Computed values

A-site-ordered perovskite BiCu3Cr4O12 | r2SCAN+U | abs(m_spin) on Cr (SOC) 2.25 μ_B
Cs2AgPuCl6 [Fm-3m] | r2SCAN+rVV10 | abs(m_spin) on Pu (SOC) 4.51 μ_B | net spin magnetisation including spin-orbit coupling 4.84 μB per formula unit